First-principles data

DFT-r2SCAN predicts that grain-boundary La in bcc Mo, S3 (112)[1-10] symmetric tilt boundary (1 solute atom per 0.73 nm²) (remark: this method missed its lab check) has an E_seg,min (from a bulk Mo substitutional site, negative if bound) of -0.53 eV.